Computed values

[r²SCAN] hexagonal Hf3Pd2PtGa3 (space group P-6): bulk modulus B_0 = 164 GPa
[a search for hops corrected in HSE06 (with a learned potential, which alone relaxed some or all structures)] cubic NaGdCu6O8 (space group Pm-3), ion: O, by: vacancy, directions: 1 (remark: here with no correction for the supercell's size): E_m(V_O) along the lowest-barrier path (HSE06) = 0.68 eV
[GGA-PBEsol] cubic Hf4CoAg (space group F-43m): mean atomic volume = 18.8 Å³ per atom
[r2SCAN+rVV10] rhombohedral ThNF (thorium nitride fluoride) (space group R-3m) (remark: no self-trapped carrier was found): hole self-trapping energy = 0.00 eV
[HSE] Mn4RhS8 (space group C2/m): calculated E_g^dir = 0.35 eV
[r2SCAN+rVV10] rhombohedral Ir3AsSe7 (space group R3): modulus of rigidity (G) = 76 GPa, E-modulus = 186 GPa
[the RPA on the rivals' mixture (on r2SCAN's orbitals)] tetragonal MnCo4Ge6 (space group I-42m): E_RPA(compound) − E_RPA(competing phases) = 5 meV atom⁻¹
[RPBE] orthorhombic ScPtCu2 (space group Pmmn), slab: large (remark: +2.63 eV on another face): ΔE_ads(OOH) at the RPBE level = 2.17 eV